Crystal; Symmetry; System; Theory; Remark; Result
tetragonal FeLiO2; I41/amd; (001) surface, thickness t = 6.1 Å; PBEsol; -; net magnetic moment 1.0 μB per atom
monoclinic ordered Sb2Se1.5S1.5; Cm; -; r2SCAN+rVV10; doubtful: it includes the strain energy of another functional's geometry; energy of mixing from Sb2S3 and Sb2Se3 in the R-3m structure 4.823 meV/atom